Simulation summary

| compound | space group | case | theory | remark | result |
|---|---|---|---|---|---|
| GeSi8C | R3m | - | r²SCAN+SOC | - | density of states within about 0.2 eV of the Fermi level 0.035 states/eV per atom |
| CeIrAl4Ga2 | P4/mmm | at a pressure of 3 GPa | PET-OMat-S (machine-learned potential) | - | volume 18 Å³ per atom |
| TaW3Se8 | Imm2 | +1% uniaxial strain along [100] | r²SCAN+D3(BJ) | - | lattice constant a 3.374 Å; lattice constant b 25.88 Å; lattice constant c 5.771 Å; density 8.993 g/cm³; mean distance to the nearest neighbour 2.537 Å; shortest distance from W to its first shell of neighbours 2.526 Å |
| Cd3In | Pm-3m | +0.8% biaxial strain parallel to (001) | SevenNet-l3i5 (machine-learned potential) | - | lowest optical phonon at the zone centre (negative if imaginary) 15.37 cm⁻¹ |
| MgZn3Se4 | Cc | - | BLYP+U+D4 | - | electron effective mass 0.13 electron masses |
| Mn3Ni | P-4m2 | constrained to the Mn3Rh lattice | PBEsol | - | magnetic moment 0.0 μB per atom |
| TaNbCo4 | P-3m1 | 62% unlike-species pairs, P-3m1 ordering | HSE12s | doubtful: it includes the strain energy of another functional's geometry | energy relative to the P63mc order 5.303 meV/atom |
| C18H8B2N4O4 | P-1 | at a pressure of 3 GPa | HSEsol | - | computed smallest direct gap 1.437 eV |